Simulation summary

orthorhombic Co₃Rh in Pmm2; HSE06; calculated bandgap: 0.0 eV
RbPbBr3 in Pnma; r²SCAN+rVV10; calculated bandgap: 3.1 eV